| Compound | Symmetry | Method | G [GPa] | Modulus of elasticity in tension [GPa] | measured |
|---|---|---|---|---|---|
| Cu3As | I-43d | PBEsol | 42 | 113 | - |
| Y<sub>6</sub>GaTe<sub>3</sub>S<sub>2</sub> | C2/m | r2SCAN+rVV10 | 45 | 113 | - |
| Ca2Mg2P3 | C2/m | r2SCAN+rVV10 | 41 | 101 | - |
| Si<sub>3</sub>As<sub>4</sub> | P-43m | r2SCAN+rVV10 | 47 | 115 | - |
| InMo7(P2O7)8 | P-1 | r2SCAN+U | 46 | 110 | - |
| YBi<sub>2</sub>O<sub>4</sub>Br | P4/mmm | r2SCAN+rVV10 | 45 | 114 | - |
| V<sub>6</sub>FeNi | Pm-3 | r²SCAN | 107 | 273 | - |
| La<sub>3</sub>GaTe<sub>2</sub> | Fddd | r²SCAN | 28 | 71 | - |
| Ti<sub>7</sub>NbC<sub>8</sub> | Fm-3m | r²SCAN | 202 | 486 | - |
| LiLuF4 | I41/a | r²SCAN | 36 | 95 | - |
| Ca<sub>3</sub>Fe<sub>3</sub>N<sub>5</sub> | P-1 | r²SCAN | 51 | 132 | - |
| PdCd<sub>8</sub>Zn<sub>7</sub>Si<sub>16</sub>P<sub>32</sub> | I-4 | r²SCAN | 48 | 121 | - |
| ScAlO<sub>3</sub> | R-3 | r²SCAN | 106 | 274 | ScAlO3 (perovskite, Pnma): shear modulus 140 GPa (isotropic aggregate) |
| Mg3Ru2O7 | Cmc21 | r²SCAN | 74 | 196 | - |
| TbBiTe3 | R3m | r2SCAN+rVV10 | 20 | 48 | - |
| ordered CaCdTe<sub>1.5</sub>Se<sub>0.5</sub> | C2 | r2SCAN+rVV10 | 6 | 16 | - |
| Ba<sub>5</sub>SiO<sub>4</sub>Br<sub>6</sub> | C2/c | r2SCAN+rVV10 | 18 | 47 | - |
| ScSn3 | Cmcm | r²SCAN | 37 | 92 | - |
| CaNiPd<sub>3</sub>O<sub>8</sub> | R-3m | r²SCAN | 46 | 117 | - |
| SnGeS4 | I-4 | r2SCAN+rVV10 | 13 | 32 | - |
| Sr<sub>7</sub>CoRh<sub>8</sub>Te<sub>8</sub>O<sub>48</sub> | P1 | r²SCAN | 42 | 108 | - |
| RbCO<sub>2</sub>F | P2<sub>1</sub>/m | r²SCAN | 5 | 14 | - |
| Ti<sub>6</sub>C | P-31m | r²SCAN | 77 | 193 | - |
| BaWO4 | P21/c | r2SCAN+rVV10 | 39 | 100 | - |
| Sr22Nb10O47 | P1 | r²SCAN | 41 | 107 | - |
| Mn3Pd9Ga3Al | P4/mmm | r²SCAN | 51 | 138 | - |
| Mg<sub>11</sub>Mn<sub>2</sub>O<sub>13</sub> | Immm | r2SCAN+U | 120 | 290 | - |
| AgZnGaS<sub>3</sub> | C222<sub>1</sub> | r²SCAN | 26 | 69 | - |
| In5Se | C2/m | r2SCAN+rVV10 | 14 | 37 | - |
| C5A3 (Ca<sub>5</sub>Al<sub>6</sub>O<sub>14</sub>) | - | r²SCAN | 50 | 130 | - |
| MgV<sub>2</sub>Ru<sub>3</sub> | P4/mmm | r2SCAN+rVV10 | 114 | 288 | - |
| Sm2BiO2 | I4/mmm | r²SCAN | 35 | 91 | - |